Simulation summary

Compound  Space group  Case  Functional  Remark  d(Ti–Ti) of the most stretched bond at a biaxial strain of 18% [Å]  d(Ti–Ti) of the most stretched bond at a biaxial strain of 20% [Å]  d(Ti–Ti) of the most stretched bond at a biaxial strain of 22% [Å]  d(Ti–Ti) of the most stretched bond at a biaxial strain of 24% [Å]  d(Ti–Ti) of the most stretched bond at a biaxial strain of 26% [Å]
tetragonal titanium aluminide  P4/mmm  L10 structure, in biaxial tension in (110), equal strains in the plane, free along its normal  DFT (r2SCAN)  past the first instability in r2SCAN  3.317  3.373  3.429  3.486  3.542